With HSE06, we obtain for V substituting for Zr in a sheet of ZrS2 (25% V) a calculated largest E<sub>g</sub> near the Fermi energy of 0.735 eV, a total spin magnetic moment of the cell of 1 μ_B and a largest atomic spin magnetic moment of 1.411 μ_B. With HSE06+D3(BJ), we obtain for trigonal Hf<sub>3</sub>ZrS<sub>7</sub>Se (P3m1) a calculated largest E<sub>g</sub> near the Fermi energy of 1.083 eV and a calculated HOMO-LUMO gap of 1.083 eV.